{"formula": "YB2", "sg": "P6/mmm", "case": "keeping the ScB2 lattice", "xc": "DFT-PBEsol", "avg. NN distance r_NN [Å]": 2.039, "average nearest-neighbor distance at the 12-coordinate Y site [Å]": 2.508}
{"formula": "InCuPt2", "sg": "P4/mmm", "case": "keeping the Pt2CuAl lattice", "xc": "DFT-r2SCAN", "avg. NN distance r_NN [Å]": 2.644, "average nearest-neighbor distance at the 12-coordinate In site [Å]": 2.698}
{"formula": "Ga2PAs", "sg": "P-4m2", "case": "keeping the In2PAs lattice", "xc": "DFT-PBEsol", "avg. NN distance r_NN [Å]": 2.575, "average nearest-neighbor distance at the 4-coordinate Ga site [Å]": 2.589}
{"formula": "NbSi2", "sg": "P6_422", "case": "keeping the CrSi2 lattice", "xc": "DFT-PBEsol", "avg. NN distance r_NN [Å]": 2.444, "average nearest-neighbor distance at the 10-coordinate Nb site [Å]": 2.498}
{"formula": "TiWC2", "sg": "P-6m2", "case": "keeping the WMoC2 lattice", "xc": "DFT-PBEsol", "avg. NN distance r_NN [Å]": 2.177, "average nearest-neighbor distance at the 6-coordinate Ti site [Å]": 2.204}
{"formula": "Zn2STe", "sg": "P-4m2", "case": "+3.6% biaxial strain parallel to (001), zero out-of-plane strain", "xc": "DFT-PBEsol", "avg. NN distance r_NN [Å]": 2.490, "shortest bond length from Te to its first coordination sphere [Å]": 2.639, "maximum distance from Te to its first-shell neighbors [Å]": 2.639}
{"formula": "CaS", "sg": "Fm-3m", "case": "keeping the SrS lattice", "xc": "DFT-PBEsol", "avg. NN distance r_NN [Å]": 2.989, "average nearest-neighbor distance at the 6-coordinate Ca site [Å]": 2.989}
{"formula": "AlInN2", "sg": "Pmc2_1", "case": "keeping the GaAlN2 lattice", "xc": "DFT-PBEsol", "avg. NN distance r_NN [Å]": 1.861, "average nearest-neighbor distance at the 4-coordinate In site [Å]": 2.046}
{"formula": "BaHI", "sg": "P4/nmm", "case": "keeping the BaFI lattice", "xc": "DFT-PBEsol", "avg. NN distance r_NN [Å]": 2.951, "average nearest-neighbor distance at the 4-coordinate H site [Å]": 2.672}
{"formula": "In", "sg": "I4/mmm", "case": "+2.4% uniaxial strain along [100], other dimensions held", "xc": "DFT-PBEsol", "avg. NN distance r_NN [Å]": 3.298}
{"formula": "AlWTiC", "sg": "P-6m2", "case": "keeping the HfWAlC lattice", "xc": "DFT-PBEsol", "avg. NN distance r_NN [Å]": 2.326, "average nearest-neighbor distance at the 3-coordinate Ti site [Å]": 2.119}
{"formula": "B3 ZnO", "case": "+2.4% [110] uniaxial strain, lateral dimensions fixed", "xc": "DFT-PBEsol", "avg. NN distance r_NN [Å]": 1.985, "shortest bond length from O to its first coordination sphere [Å]": 1.985, "maximum distance from O to its first-shell neighbors [Å]": 1.988}
{"formula": "AlScN2", "sg": "R-3m", "case": "keeping the InAlN2 lattice", "xc": "DFT-PBEsol", "avg. NN distance r_NN [Å]": 2.158, "average nearest-neighbor distance at the 6-coordinate Sc site [Å]": 2.241}
{"formula": "GaBPSb", "sg": "P3m1", "case": "+4.5% biaxial strain parallel to (0001), zero out-of-plane strain", "xc": "DFT-PBEsol", "avg. NN distance r_NN [Å]": 2.197, "shortest bond length from B to its first coordination sphere [Å]": 2.001, "maximum distance from B to its first-shell neighbors [Å]": 2.001}
{"formula": "Mo", "case": "+1.5% [110]/[001] shear strain", "xc": "DFT-PBEsol", "avg. NN distance r_NN [Å]": 2.691, "shortest bond length from Mo to its first coordination sphere [Å]": 2.691, "maximum distance from Mo to its first-shell neighbors [Å]": 2.729}
{"formula": "CaF2-type Al2Pt", "case": "keeping the PtGa2 lattice", "xc": "DFT-PBEsol", "avg. NN distance r_NN [Å]": 2.564, "average nearest-neighbor distance at the 4-coordinate Al site [Å]": 2.564}
{"formula": "SnAuPd", "sg": "I4/mmm", "case": "keeping the CuAuSn lattice", "xc": "DFT-PBEsol", "avg. NN distance r_NN [Å]": 2.675, "average nearest-neighbor distance at the 12-coordinate Pd site [Å]": 2.813}
{"formula": "AlYN2", "sg": "P3m1", "case": "+2% biaxial strain parallel to (0001), zero out-of-plane strain", "xc": "DFT-PBEsol", "avg. NN distance r_NN [Å]": 2.000, "shortest bond length from Y to its first coordination sphere [Å]": 2.164, "maximum distance from Y to its first-shell neighbors [Å]": 2.356}
{"formula": "GeSiO4", "sg": "Cmmm", "case": "on the lattice of SnSiO4", "xc": "DFT-PBEsol", "avg. NN distance r_NN [Å]": 1.891, "average nearest-neighbor distance at the 6-coordinate Ge site [Å]": 1.975}
{"formula": "Al2InPAs2", "sg": "P3m1", "case": "keeping the GaAl2PAs2 lattice", "xc": "DFT-PBEsol", "avg. NN distance r_NN [Å]": 2.388, "average nearest-neighbor distance at the 4-coordinate In site [Å]": 2.520}
{"formula": "BN", "sg": "P-6m2", "case": "-4.5% biaxial strain parallel to (0001), zero out-of-plane strain", "xc": "rev-vdW-DF2", "avg. NN distance r_NN [Å]": 1.385, "shortest bond length from B to its first coordination sphere [Å]": 1.385, "maximum distance from B to its first-shell neighbors [Å]": 1.385}
{"formula": "GaAs", "case": "-1.5% [110] uniaxial strain, lateral dimensions fixed", "xc": "DFT-PBEsol", "avg. NN distance r_NN [Å]": 2.435, "shortest bond length from As to its first coordination sphere [Å]": 2.435, "maximum distance from As to its first-shell neighbors [Å]": 2.446}
{"formula": "AgScSe2", "sg": "P-3m1", "case": "+1.5% biaxial strain parallel to (0001), zero out-of-plane strain", "xc": "DFT-PBEsol", "avg. NN distance r_NN [Å]": 2.754, "shortest bond length from Sc to its first coordination sphere [Å]": 2.729, "maximum distance from Sc to its first-shell neighbors [Å]": 2.729}
{"formula": "rock-salt ZrC", "sg": "Fm-3m", "case": "+3% biaxial strain in the (001) plane, other dimensions held", "xc": "DFT-PBEsol", "avg. NN distance r_NN [Å]": 2.334, "shortest bond length from C to its first coordination sphere [Å]": 2.334, "maximum distance from C to its first-shell neighbors [Å]": 2.405}